First-principles data

HSE run on Hf0.5Zr0.5O2, polar orthorhombic Pca21 structure, O sublattice 3.12% vacant with no charge compensation, fully relaxed Hf16Zr16O62 supercell, one special quasi-random structure (remark: not checked against measurements) finished: bulk modulus K (VRH) = 209 GPa, shear modulus (Voigt–Reuss–Hill average) = 112 GPa
r2SCAN+rVV10 run on tetragonal P42/nmc phase of Hf0.5Zr0.5O2 with V substituting on 12.5% of the cation sublattice, charge-balanced by vacancies on 3.12% of the cation sites, fully relaxed Zr14Hf13V4O64 supercell, one special quasi-random structure (remark: not checked against measurements; the tetragonal cell is distorted, and is tetragonal only on average) finished: bulk modulus K (VRH) = 176 GPa, shear modulus (Voigt–Reuss–Hill average) = 50 GPa
GGA-PBEsol run on polar orthorhombic (Pca21) Hf0.5Zr0.5O2 with Yb on 18.8% of the cation sites and compensating vacancies on 4.69% of the O sites, stress-free, one quasi-random Hf13Zr13Yb6O61 cell (remark: not checked against measurements; the polar phase is strongly distorted) finished: bulk modulus K (VRH) = 206 GPa, shear modulus (Voigt–Reuss–Hill average) = 85 GPa
GGA-PBEsol run on vacancy-compensated La-doped Pca2₁ Hf0.5Zr0.5O2, La on 12.5% of cation sites and vacancies on 3.12% of O sites, fully relaxed Hf14Zr14La4O62 supercell, one special quasi-random structure (remark: not checked against measurements) finished: bulk modulus K (VRH) = 190 GPa, shear modulus (Voigt–Reuss–Hill average) = 80 GPa